{"formula": "cesium dodecahydro-closo-dodecaborate", "sg": "Fm-3", "case": "(111) surface, terminated by 3 H, with Cs beneath", "xc": "r2SCAN", "surface formation energy [J/m²]": 0.1}
{"formula": "La2Au4GeSi3", "sg": "P-4m2", "case": "(112) surface, AuSi-terminated, with La2Au2GeSi beneath", "xc": "r2SCAN", "vertical relaxation of surface gold (negative towards the centre of the slab) [Å]": -0.34, "vertical relaxation of surface silicon (negative towards the centre of the slab) [Å]": -0.09}